- rhombohedral K2Cd(CO3)2 (R-3m, no. 166): r²SCAN DOS effective mass m_d* of the conduction band 0.63 m_e, 300 K effective density of conduction-band states N_C 1.3e+19 cm⁻³, energy separation to the next conduction band 1.96 eV, m_h 2.3 m_e, density of states effective mass of holes 3.0 m_e, N_V (300 K) 1.3e+20 cm⁻³
- orthorhombic KNaSnS3 (Cmcm, no. 63): r²SCAN+rVV10 DOS effective mass m_d* of the conduction band 0.45 m_e, 300 K effective density of conduction-band states N_C 7.6e+18 cm⁻³, energy separation to the next conduction band 0.41 eV, m_h 1.5 m_e, density of states effective mass of holes 3.2 m_e, N_V (300 K) 1.5e+20 cm⁻³
- Sr3IO6 (R-3): r²SCAN DOS effective mass m_d* of the conduction band 1.2 m_e, 300 K effective density of conduction-band states N_C 3.4e+19 cm⁻³, energy separation to the next conduction band 1.48 eV, m_h 3.1 m_e, density of states effective mass of holes 2.7 m_e, N_V (300 K) 1.1e+20 cm⁻³
- melilite-type Na2LiBe2F7: r²SCAN DOS effective mass m_d* of the conduction band 0.64 m_e, 300 K effective density of conduction-band states N_C 1.3e+19 cm⁻³, energy separation to the next conduction band 2.34 eV, m_h 7.6 m_e, density of states effective mass of holes 8.4 m_e, N_V (300 K) 6.1e+20 cm⁻³
- Te2I2Br2 (P1): r²SCAN+rVV10 DOS effective mass m_d* of the conduction band 0.78 m_e, 300 K effective density of conduction-band states N_C 1.7e+19 cm⁻³, energy separation to the next conduction band 0.45 eV, m_h 1.1 m_e, density of states effective mass of holes 2.6 m_e, N_V (300 K) 1.1e+20 cm⁻³
- monoclinic CuAuSe2S2 (P21/m, no. 11): r²SCAN DOS effective mass m_d* of the conduction band 0.73 m_e, 300 K effective density of conduction-band states N_C 1.6e+19 cm⁻³, energy separation to the next conduction band 0.79 eV, m_h 0.70 m_e, density of states effective mass of holes 1.0 m_e, N_V (300 K) 2.6e+19 cm⁻³
- K2HgCdBr6 (R3): r²SCAN+rVV10 DOS effective mass m_d* of the conduction band 0.37 m_e, 300 K effective density of conduction-band states N_C 5.7e+18 cm⁻³, energy separation to the next conduction band 3.88 eV, m_h 0.96 m_e, density of states effective mass of holes 4.7 m_e, N_V (300 K) 2.6e+20 cm⁻³
- monoclinic MnGe2F6 (C2/c, no. 15): r²SCAN+U DOS effective mass m_d* of the conduction band 0.92 m_e, 300 K effective density of conduction-band states N_C 2.2e+19 cm⁻³, energy offset of the next same-spin conduction band 0.45 eV, absolute energy difference between the majority- and minority-spin conduction band edges 0.19 eV, m_h 4.0 m_e, density of states effective mass of holes 5.3 m_e
- rhombohedral Rb2CdU3S8 (R3m, no. 160): r²SCAN+rVV10 DOS effective mass m_d* of the conduction band 4.6 m_e, 300 K effective density of conduction-band states N_C 2.5e+20 cm⁻³, energy offset of the next same-spin conduction band 0.03 eV, absolute energy difference between the majority- and minority-spin conduction band edges 0.84 eV, m_h 21 m_e, density of states effective mass of holes 10 m_e
- orthorhombic Y2NpN4 (Pbam, no. 55): r²SCAN DOS effective mass m_d* of the conduction band 2.8 m_e, 300 K effective density of conduction-band states N_C 1.2e+20 cm⁻³, energy offset of the next same-spin conduction band 0.00 eV, m_h 6.6 m_e, density of states effective mass of holes 7.9 m_e, N_V (300 K) 5.6e+20 cm⁻³
- triclinic Cu2CoSeO6 (P-1, no. 2): r²SCAN+U DOS effective mass m_d* of the conduction band 5.0 m_e, 300 K effective density of conduction-band states N_C 2.8e+20 cm⁻³, energy offset of the next same-spin conduction band 0.03 eV, m_h 9.5 m_e, density of states effective mass of holes 9.6 m_e, N_V (300 K) 7.5e+20 cm⁻³
- K2As2P (Fmmm): r²SCAN+rVV10 DOS effective mass m_d* of the conduction band 1.3 m_e, 300 K effective density of conduction-band states N_C 3.7e+19 cm⁻³, energy separation to the next conduction band 0.11 eV, m_h 0.59 m_e, density of states effective mass of holes 0.68 m_e, N_V (300 K) 1.4e+19 cm⁻³